First-principles data

α-cristobalite SiO2(101) with 4.9 single silanols per nm², etch step (*O)3ZrF + HF(g) → (*O)2ZrF2···*OH (HF adding across the Zr-O back bond; Zr in place of the reacting Si atom), 1.63 nm² cell by HSE06-D3(BJ)//r²SCAN+rVV10 with a CCSD(T) cluster correction (remark: not checked against measurements) → reaction energy (from the separated reactants to the product) -0.80 eV
Ga-doped Si3Ge (P-4m2, 1.5×10²¹ cm⁻³, 12.5% of Ge sites substituted), ordered alloy, periodically repeated neutral dopants, lattice constants fixed at the undoped r2SCAN values, no SOC by HSE06 on r²SCAN geometries (remark: not checked against measurements) → dopant scattering potential for holes (rms matrix element times cell volume, between states 0.81 Å⁻¹ apart and 0.34 eV from the band edge) 91 eV Å³
fluorinated monoclinic ZrO2(001), with 7.5 bridging F per nm², recoil ejection of O from the surface, kick along the outward normal to the O atom, which has 2 O-Zr bonds to the surface and lies 0.22 Å below the highest atom, 1.07 nm² cell at 0 K, one trajectory after a recoil of 10.43 eV by r²SCAN molecular dynamics → magnetic moment within the O's atomic spheres (at 65.07 fs) 1.35 μB
clean W(110) surface, reaction Hf(NMe2)4 → C8H23HfN4* + H* (by C-H scission; Hf(NMe2)4 = tetrakis(dimethylamido)hafnium) at a full inhibitor layer of methanethiol (bound by MeSH → CH3S* + ½ H2; 8.1 per nm²), less one molecule per cell,, 1.48 nm² periodic slab model by r²SCAN+rVV10 (remark: an unconfirmed saddle; the reference layer relaxed to a lower form) → Bader charge of the reacting W atom at the transition state 0.46 e, Bader charge of the reacting C atom at the transition state 0.46 e, Bader charge of the reacting H atom at the transition state -0.26 e